DFT results

1. MoNi2Ru in P4/mmm: BLYP cell volume per atom 13.4 A^3/atom
2. Al3BCr8 in P422: MACE-MPA-0 (machine-learned potential) Voigt–Reuss–Hill shear modulus 58.64 GPa, Hill-averaged Young's modulus 155.9 GPa, elastic modulus C11 226.8 GPa, elastic modulus C12 179.5 GPa, elastic modulus C13 94.02 GPa, elastic modulus C33 207.8 GPa
3. CsH5K4 in C2/m: sX-LDA calculated Eg (direct) 3.286 eV
4. C3Hf2Ta in I4/mmm: PET-OMAD-S (machine-learned potential) cell volume per atom 11.7 A^3/atom
5. Ba5SSeTe3 in Cm, under +3.6% shear between [001] and [010]: hybrid DFT (HSE06) minimum optical phonon frequency ω_min at the Γ point (imaginary modes negative) 44.12 1/cm
6. AsIn4N2P in I-4, +3% isotropic strain within the (001) plane: PET-OMAD-S (machine-learned potential) cell volume per atom 20.7 A^3/atom
7. CdHgSe2 in P3m1, superlattice with a 2 + 2 repeat: DFT (r2SCAN) lattice thermal conductivity perpendicular to the c axis at room temperature 1.105 W/mK
8. Al10TiW in P312: DFT (r2SCAN) cell volume per atom 15.5 A^3/atom
9. Hf3N4Nb in I4/mmm: DFT (r2SCAN) ΔHf -1.70 eV/atom
10. AgBa2 in P-3m1: HISS+SOC N(E) within ~0.2 eV of EF 0.960 states/eV per atom, average electron speed at the Fermi level 3.843 10⁵ m/s
11. Ga2AlP3 in I-4m2, at 6 GPa: DFT (r2SCAN) (remark: without LO-TO splitting) highest phonon wavenumber at q = 0 (without LO–TO splitting) 484 1/cm
12. Mo3Ru4V in P-6m2: hybrid DFT (HSE06) magnetic moment per atom 0.19 μB per atom
13. AgSc2Sn in Fm-3m: DFT (r2SCAN) cell volume per atom 21.1 A^3/atom
14. Ba2F6Zn in P-3m1: SevenNet-0+D3(BJ) (machine-learned potential) elastic modulus C44 35.71 GPa, Poisson's ratio (Voigt–Reuss–Hill average) 0.318, speed of sound (longitudinal, polycrystalline) 4.496 km s⁻¹, transverse acoustic velocity vT in polycrystalline form 2.323 km s⁻¹, Debye temperature ΘD from the average sound velocity 314.1 K
15. Sc2PdCu in P4/mmm: MGGAC N(E) within ~0.2 eV of EF 0.653 states/eV per atom, average electron speed at the Fermi level 5.337 10⁵ m/s
16. AlB8In2Ta in P6/mmm: SevenNet-l3i5 (machine-learned potential) ΔHf -0.01 eV/atom